Calculated properties

Calculations on V_Y-V_Si divacancy in YSi (Cmcm) with r2SCAN (remark: not checked against measurements; a lower path may exist; uses lower magnetic states in which it wasn't relaxed) yield an a-axis migration volume of -4.1 Å3, a Vineyard prefactor for migration along a of 380 THz and an imaginary mode frequency at the transition state (absolute value), hop along a of 3.6 THz.